{"compound": "α-quartz SiO2", "space_group": "P3221", "system": "Al on Si's site next to interstitial Na", "method": "PBE0", "binding energy (positive if they attract) (Al_Si(0) + Na_i(+1) → Al_Si–Na_i(+1)) [eV]": 0.35, "binding energy (positive if they attract) (Al_Si(-1) + Na_i(+1) → Al_Si–Na_i(0)) [eV]": 1.22}
{"compound": "orthorhombic barium digermanide", "system": "(101) face, top layer 2 Ge, then Ba", "method": "r2SCAN", "outer atoms move out from slab middle (Ge) [Å]": 0.01}
{"compound": "monoclinic scandium zirconium oxide Sc6Zr2O", "space_group": "C2/m", "system": "(001) face, top layer 2 Sc, then O", "method": "r2SCAN", "work function [eV]": 3.64}
{"compound": "Y3CuO6", "space_group": "P-1", "system": "interstitial Y, in equilibrium with the phases into which the crystal would decompose", "method": "r²SCAN with HSE06 band edges", "remark": "further charges may be stable", "formation energy with Fermi level in mid gap [eV]": 2.31}